Computed values

crystal; symmetry; case; method; computed smallest direct gap [eV]
Hf3S3Se2Te; No. 156; +2.25% biaxial strain in the (0001) plane; HSE06+D3(BJ); 0.792